{"formula": "TS1 structure on the aqueous-phase pathway for Sc–N scission of ScF2(H2O)-NHSc(OH)2(H2O) (a molecular model of ScN) by the HF2⁻ anion", "case": "3 further explicit waters, etchant at 1 mol/L, a path on which the metal first binds the new group; at this point: Sc-F forms", "xc": "B3LYP-D4/C-PCM", "d(Sc–N) for the bond to the leaving group [Å]": 2.182, "magnitude of the imaginary vibrational frequency [cm-1]": 124, "d(Sc–F) of the forming bond [Å]": 2.787, "∠(incoming group···central atom–leaving group) [degrees]": 76}
{"formula": "the first transition state in the aqueous cleavage of the Sc-N bond of Sc(OH)F(H2O)-NHSc(OH)2(H2O) (a cluster model of ScN) by HF with H3O⁺", "case": "3 further explicit waters, etchant at 1 mol/L, its parts already together, a path on which the metal first binds the new group; at this point: Sc-F forms", "xc": "B3LYP-D4/C-PCM", "d(Sc–N) for the bond to the leaving group [Å]": 2.166, "magnitude of the imaginary vibrational frequency [cm-1]": 108, "d(Sc–F) of the forming bond [Å]": 2.967, "∠(incoming group···central atom–leaving group) [degrees]": 91}
{"formula": "transition state of the gas-phase protolysis Sc(Me-amd)Cp2 + HCl → ScCp2Cl + HMe-amd", "case": "singlet path, step 1 of 2; HMe-amd: N,N'-dimethylacetamidine, Me-amd: N,N'-dimethylacetamidinate", "xc": "ωB97X-D3(BJ)", "d(Sc–N) for the bond broken by the reaction [Å]": 2.22, "Mayer bond order (MBO) of the Sc–N bond cleaved during the reaction": 0.97, "d(H–Cl) for the bond broken by the reaction [Å]": 1.43, "Mayer bond order (MBO) of the H–Cl bond cleaved during the reaction": 0.74, "d(Sc–Cl) for the bond formed by the reaction [Å]": 4.35, "Mayer bond order (MBO) of the Sc–Cl bond created during the reaction": 0.03}